First-principles data

InGaZnO4 (amorphous, quench rate = 3 K/ps), H atom (of a hydroxyl; nearest O at 0.978 and 1.84 Å; its O has Ga at 1.90 Å (which has 4 O), Ga at 2.03 Å (5 O)) at interstitial H (charge +1; as a hydroxyl; nearest metals Ga at 2.3 Å, Ga at 2.4 Å, In at 2.6 Å, Ga at 3.0 Å and Ga at 3.0 Å); r2SCAN meta-GGA (remark: such values missed their lab check, which had only other elements; a learned potential made the glass); quadrupole coupling C_Q of ²H 0.247 MHz; field-gradient asymmetry η 0.05
amorphous In-Ga-Zn oxide (In:Ga:Zn = 1:2:1), H atom (neighbours Ga at 1.65 Å (which has 4 O), In at 2.13 Å (5 O), In at 2.44 Å (5 O); nearest O at 2.39 and 2.41 Å) at interstitial H (charge -1; as H on metal; nearest metals Ga at 1.7 Å, In at 2.1 Å, In at 2.4 Å, Zn at 2.8 Å and In at 3.0 Å); HSE06 on r2SCAN geometries (remark: such values missed their lab check, which had only other elements; a learned potential made the glass; usually not the lowest form at this charge; includes a lasting rearrangement of the glass); quadrupole coupling C_Q of ²H 0.042 MHz; field-gradient asymmetry η 0.84